Q: What does DFT (r2SCAN) give for CoMnB2 [No. 26]?
A: The length of lattice vector a is 2.977 Å, the b lattice parameter is 3.973 Å, the lattice parameter c is 5.427 Å, the ρ is 7.009 g/cm3, the average nearest-neighbour interatomic distance is 1.956 Å and the smallest interatomic separation is 1.795 Å.

Task: estimate the DFT (r2SCAN) result for the neutral In vacancy (site 1 of 3) in In8RhCa2 [No. 123] (33-atom cell, chemical potentials of the pure elements).
Answer: E_f 0.8 eV

Task: estimate the HSEsol result for substitutional P on the As site in GaNi7As2 [No. 139] (1-in-10 replacement).
Answer: density of electronic states g(E) within roughly 0.4 eV on either side of the Fermi level 0.268 states/eV per atom

Q: What does DFT (r2SCAN) give for the (010) surface of RuHf2Si2 [No. 12] (t_film = 6.0 Å)?
A: The surface energy is 2.6 J/m^2.